DFT results

Q: What does HSE06-D3(BJ)//r2SCAN+rVV10 give for the reaction Cu(CNCH3)2* + 2 Cl* → Cu vacancy + CuCl2(CNCH3)2(g) at a top Cu atom (originally bonded to 4 Cl) on (001) facet of CuCl$_{2}$ (periodic surface cell, 1.67 nm² in area) (remark: not checked against measurements; a lower magnetic state may exist; a state may be metastable; another spin state is close in energy; its electronic state is in doubt)?
A: The desorption energy of the etch product is 2.49 eV.

Q: What does HSE06 (partly with r2SCAN force constants) + T-matrix and Boltzmann transport give for Cl$_\text{i}$ in cubic BAs (space group F-43m, #216) (q = +1, defect density 1×10²⁰ cm⁻³, RTA at 300 K, without phonon-carrier scattering) (remark: the same calculation in r2SCAN missed its lab check on dopants that give free carriers; from a small supercell, whose images affect the defect strongly; rough, as an atom is too loosely held to be harmonic)?
A: The phonon frequency (below which 50% of the heat is carried) is 3.1 THz and the phonon mean free path (below which 50% of the heat is carried) is 320 nm.

Q: What does rev-vdW-DF2 give for the reaction Al(C2H5)2(Cp)* → Al(C2H5)2* + (Cp)* on Al-terminated Ni2Al3(10-11) (remark: this method puts whole depositions too far uphill; an adsorbate's ring lies on the surface, and has nearly left its metal)?
A: The reaction energy (each species adsorbed separately) is -0.47 eV.

Q: What does PBEsol ΔSCF on r2SCAN+rVV10 geometries give for a C atom (bonded to 3 H and C) of intact adsorbed EtSH on amorphous HfO2 with 6.7 F per nm² (coverage 0.84 per nm²) (remark: not checked against measurements; one small patch, and a learned potential made the glass; the surface is metastable, as it has a lower form)?
A: The core-level C 1s binding-energy shift (relative to C bonded to 3 H and C in gaseous EtSH) is -0.33 eV.

Q: What does HSE06-D3(BJ)//r2SCAN+rVV10 give for the reaction O-ZnMe* + NH3 → O-Zn(NH2)* + CH4 (co-reactant's ligand exchange; following O-H* + ZnMe2 → O-ZnMe* + CH4; the grafted Zn is bonded to one O of the surface) on α-cristobalite SiO2(101) with 4.9 single silanols per nm² (1.63 nm² cell) (remark: r2SCAN+rVV10 missed its lab check on barriers)?
A: The activation barrier (from the adsorbed state) is 1.06 eV, the transition-state energy (relative to the separated reactants) is 0.14 eV, the reverse barrier (from an intermediate) is 1.38 eV and the overall barrier (largest rise from any state to a later one, desorption included) is 1.06 eV.

Task: estimate the harmonic transition-state theory on RPBE//rev-vdW-DF2 result for the reaction Ti(CH3)2Cp2* → Ti(CH3)Cp2* + CH3* on N/Ti-terminated TiN(100) (remark: the barrier may be too low, as DFT didn't follow the whole path; the reactant is unbound in this method, so this means little).
Answer: log10 of the forward rate constant in s⁻¹ (200 °C) 7.2, log10 of the forward rate constant in s⁻¹ (300 °C) 8.3 and log10 of the forward rate constant in s⁻¹ (400 °C) 9.1

Task: estimate the hybrid DFT (HSE06) result for F on O's site next to interstitial H in alpha-quartz GeO2 (space group P3121) (charge +1, spin 1/2, about C1 symmetry, nucleus: F with 1 Ge at 1.72 Å, part of the defect, 3.08 Å from the atom with the most spin) (remark: this charge is never the stable one).
Answer: net spin on the atom (in its Voronoi cell) 0.000 electrons

Task: estimate the RPBE//rev-vdW-DF2 result for the dissociation of adsorbed PH into adsorbed H and P on Rh(100) (remark: the saddle is mainly another motion than the bond's breaking).
Answer: activation barrier from the adsorbed reactant 0.62 eV